We ran r2SCAN meta-GGA on Cs₂Rb₂Au₇Sn₂ [R3m] and found that its volume is 31.1 Å³ per atom.
We ran DFT-LDA on the (111) facet of body-centered cubic tantalum metal (10.4 Å thick film) and found that its work function is 4.12 eV. Measurements on the (111) surface of Ta (Im-3m) find a work function of 4 eV (bcc, single crystal, (111) face, thermionic emission).
We ran DFT (PBE) on antimony at the tin position in Ti₆BSn₂ [P6̄2m] (sublattice concentration 1/6) and found that its lattice constant a is 7.141 Å, its lattice constant c is 3.454 Å, its mean distance from the doped site to its 9 nearest neighbours is 2.844 Å and its change in volume per atom is -0.270 %.
When the (100) facet of Ti₂Ni₂GeSi [Pmn2₁] (5.6 Å thick film) is calculated with DFT (PBE), the mean distance to the nearest neighbour is 2.399 Å, the distance between the film's outermost nuclei is 4.298 Å and the shortest distance between two atoms is 2.265 Å.
We ran DFT (PBEsol) on Zr₂Ta₅C₇ [P1̄] and found that its lattice constant a is 3.182 Å, its lattice constant b is 5.510 Å and its lattice constant c is 9.537 Å.
We ran SevenNet-l3i5 (machine-learned potential) on a neutral copper interstitial in InGa₄AlSb₆ [R3] (24-atom supercell, elemental reference states) and found that its defect formation energy is 0.64 eV.
We ran r2SCAN meta-GGA on a neutral gallium monovacancy (next to 4 As) in Ga₂AlAs₂Sb [Imm2] (30-atom supercell, elemental reference states) and found that its defect formation energy is 3.58 eV.
When the (001) facet of pyrite-type silicon diphosphide (8.5 Å thick film) is calculated with DFT (PBE), the density of states within about 0.2 eV of the Fermi level is 0.083 states/eV per atom.
We ran r2SCAN meta-GGA on a neutral gold monovacancy in MnAu₂ [I4/mmm] (cell size N_atoms = 27) and found that its density of states within about 0.4 eV of the Fermi level is 0.370 states/eV per atom, its spin polarisation near the Fermi level is -18.43 %, its net spin moment of the cell is 38.45 μB and its largest spin moment on one atom is 4.196 μB.
We ran DFT-LDA on the (010) facet of Ti₃MoCN [Imm2] (6.3 Å thick film) and found that its work function is 3.80 eV.
When KLaMoO₄ [P4/nmm] is calculated with DFT (PBEsol), the density of states within about 0.4 eV of the Fermi level is 0.462 states/eV per atom, the spin polarisation near the Fermi level is 39.71 % and the largest spin moment on one atom is 0.456 μB.
When HfSn₃O₈ [P4̄2m] is calculated with DFT-LDA, the theoretical band gap is 1.48 eV.
When a sheet of Hf₂ZrS₄Se₂ [C2/m] (number of layers: 1) is calculated with PET-OMAD-S+D3(BJ) (machine-learned potential), the energy of formation is -1.42 eV per atom.
When a neutral chlorine monovacancy (next to 3 K and 3 Na) in K₂NaCl₃ [P3̄m1] (cell size N_atoms = 24) is calculated with DFT (PBE), the mean outward shift of the defect site's first shell of neighbours is 0.029 Å and the largest shift of a host atom is 0.061 Å.
We ran PBE+D3(BJ) on Bi3SbPO4Cl [P1] and found that its theoretical band gap is 1.05 eV.
When the (110) facet of cubic zirconium mononitride (11.4 Å thick film) is calculated with optB88-vdW, the work function is 3.14 eV. As measured, ZrN (Fm-3m) has a work function of 3.9 eV.
We ran r²SCAN+rVV10 on the (101) surface of tetragonal Fe2B [I4/mcm] (4.8 Å film) and found that its density of states within about 0.2 eV of the Fermi level is 0.443 states/eV per atom, its spin polarisation near the Fermi level is -5.64 % and its largest spin moment on one atom is 2.823 μB.
When the (010) surface of TiVSi4 [Amm2] (7.0 Å film) is calculated with DFT (PBEsol), the work function is 4.35 eV.
When a neutral silicon monovacancy (site 3 of 3) in Pd₂Ni₂GeSi₃ [Pm] (cell size N_atoms = 32) is calculated with DFT (PBE), the density of states within about 0.4 eV of the Fermi level is 0.296 states/eV per atom.
We ran rev-vdW-DF2 on GeSb₂SeTe₃ [R3m] (remark: doubtful: the gap is so narrow that the bands may be inverted) and found that its mean electron mass is 0.13 electron masses.
We ran MACE-MPA-0 (machine-learned potential) on PbCaTiRuO6 [I-4] and found that its energy of formation is -2.18 eV per atom.
When Ca₆SiGeO₂ [Imm2] is calculated with DFT (PBEsol), the density is 3.034 g/cm³, the mean distance to the nearest neighbour is 2.487 Å, the mean distance from Si to its 12 nearest neighbours is 3.309 Å and the mean distance from Ge to its 12 nearest neighbours is 3.309 Å.
When a neutral iron self-interstitial in BiFe₂AlO₆ [R3] (cell size N_atoms = 40) is calculated with DFT (PBE) (remark: doubtful: the moment doesn't fit the electron count, so bands are partly filled on this k-mesh), the net spin moment of the cell is 2.435 μB and the largest spin moment on one atom is 3.717 μB.
We ran DFT (PBEsol) on the (100) facet of antiferrodistortive STO (8.2 Å thick film) and found that its mean distance to the nearest neighbour is 1.992 Å, its distance between the film's outermost nuclei is 7.507 Å and its shortest distance between two atoms is 1.755 Å.